## dried amorphous SiO2, with strained, exposed Si and 1.4 free OH per nm², HfCl4 adsorbed on a full inhibitor layer of aniline (bound by aniline → C6H6N* + H*; 1.4 per nm²), 1.45 nm² cell, gas at 10 Pa
transition-state theory on HSE06-D3(BJ)//r2SCAN+rVV10 results
remark: not checked against measurements; one patch of a glass that a learned potential made; the slab has a lower form; with estimated vibrations
log10 of the equilibrium fractional coverage by the intact molecule, ignoring reactions (250 °C): -1.2